Simulation summary

With LDA, we obtain for Ga₂InNAsP (Pm, monoclinic) (Pm order with 56% unlike pairs) (remark: doubtful: it includes the strain energy of another functional's geometry) a total energy with respect to the Pm configuration with 67% unlike-atom pairs of -0.878 meV atom⁻¹.